Q: What does DFT (r2SCAN) give for substitutionally Mo-doped MgZnO2 (Pmc21), Mo_Mg on 3.12% of the Mg sites, 6.6×10²⁰ cm⁻³ (ordered alloy, periodic array of neutral dopants, at the undoped r2SCAN lattice, site symmetry 1, no spin-orbit coupling) (remark: not checked against measurements; another form is close in energy, and other methods may prefer it)?
A: The calculated mean energy of the majority-spin Mo d level in the gap (above the valence band edge) is 1.67 eV, the calculated bottom of the majority-spin Mo d level in the gap (above the valence band edge) is 1.56 eV, the calculated top of the majority-spin Mo d level in the gap (above the valence band edge) is 1.79 eV, the filling of the majority-spin Mo d level in the gap is 100 % and the share on Mo of the majority-spin Mo d level in the gap is 76 %.